Calculated properties

compound & space group & case & functional & result \\
\hline
TiRh₂Al₈ & Immm & - & MS-PBEl & near-Fermi-level density of states (DOS, window half-width ≈ 0.4 eV) 0.340 states/eV per atom \\
La2Cu3ZnAl4 & P-4m2 & neutral Al vacancy (site 3 of 3), 30-atom cell & r²SCAN & near-Fermi-level density of states (DOS, window half-width ≈ 0.4 eV) 0.583 states/eV per atom \\
Li₂OsCl₆ & R3̄ & Ni_Li, 1 in 8 & rVV10 & near-Fermi-level density of states (DOS, window half-width ≈ 0.4 eV) 0.451 states/eV per atom; near-EF spin polarization -79.10 %; net magnetic moment of the simulation cell (spin only) 9 μB; largest local magnetic moment (spin contribution) 1.446 μB \\
Zr₂Cu₂GeSiP₂ & P4̄m2 & Zrᵢ⁰, 32-atom cell & HSE & near-Fermi-level density of states (DOS, window half-width ≈ 0.4 eV) 0.220 states/eV per atom \\